First-principles data

* monoclinic Ag3 Au1 Sn1 in Cm: r2SCAN-L (remark: doubtful: it includes the strain energy of another functional's geometry) energy of mixing from Ag4Sn and Au4Sn in the I4/m structure -32.20 meV/atom
* orthorhombic Ge1 Ni1 Ti1 in Pnma, +1.5% biaxial strain in the (001) plane: r²SCAN longest distance from Ti to its first shell of neighbours 3.022 Å, strain normal to the (001) plane -1.103 %
* rhombohedral ordered SnSe0.5S1.5 in R-3m: r²SCAN (remark: doubtful) static dielectric constant 13
* rhombohedral Ba1 Co1 La2 in R3m: MACE-MPA-0 (machine-learned potential) formation energy -0.1 eV per atom
* monoclinic Bi1 Sb1 Se3 in P21/m: r2SCAN+D3(BJ)-ATM formation energy -0.3 eV per atom
* ZrCdGa2 in P4/mmm: BEEF-vdW density of states within about 0.2 eV of the Fermi level 0.316 states/eV per atom
* V2CuGa in P4/mmm: LDA (VWN) calculated band gap 0.0 eV
* cubic copper selenophosphate (Cu3PSe4) in P-43m, -0.5% biaxial strain in the (001) plane: r²SCAN density 5.461 g/cm³, mean distance to the nearest neighbour 2.344 Å, shortest distance from Cu to its first shell of neighbours 2.381 Å, longest distance from Cu to its first shell of neighbours 2.384 Å, strain normal to the (001) plane 0.638 %